Task: estimate the scalar-relativistic LDA result for an isolated pair of neutral P and Ir atoms (lowest electronic state found, classical scattering by the repulsive part of the potential, by centre-of-mass energy) (remark: not checked against measurements).
Answer: momentum-transport cross section for collisions at 100 eV 3.85 Å², momentum-transport cross section for collisions at 300 eV 2.48 Å², momentum-transport cross section for collisions at 1000 eV 1.33 Å² and momentum-transport cross section for collisions at 3000 eV 0.679 Å²

Task: estimate the DFT (r2SCAN) result for Ti at the Σ11 (113)[1-10] STGB in bcc Mo (solute swapped for a Mo atom 3.7 Å from the plane of the boundary, one per 0.99 nm² of boundary area) (remark: this method missed its lab check).
Answer: segregation energy from substitutional solution in bulk molybdenum (negative when the solute is bound) 0.13 eV

Q: What does rev-vdW-DF2//r2SCAN+rVV10 give for the ligand transfer F* + TiCl4 → Cl* + TiFCl3, which hands Cl to a top Zn atom (originally bonded to 4 F and 1 O) on fluorinated w-ZnO(10-10) (11.9 F/nm²) (1.34 nm² surface cell) (remark: not checked against measurements; the surface is metastable, as it has a lower form)?
A: The net reaction energy including product desorption, relative to the separated reactants is -0.75 eV and the ΔE from separated reactants to adsorbed products, prior to desorption is -0.31 eV.

Task: estimate the r2SCAN ΔSCF on r2SCAN+rVV10 geometries result for a surface Ti atom (bonded to 5 N, and to O of the adsorbate; 0.1 Å below the adsorbate-free surface's top heavy atom; one of 2 alike) beside intact adsorbed CF3COOH on bare TiN(100) (coverage 0.86 per nm²) (remark: its lab check passed, but had no case like this; at best metastable, as a reacted form is lower).
Answer: Ti 2p3/2 binding energy shift relative to the substrate peak 0.07 eV, initial-state component of the Ti 2p3/2 binding energy shift with respect to the substrate line 0.15 eV and final-state (screening) contribution to the Ti 2p3/2 binding energy shift from the substrate line -0.08 eV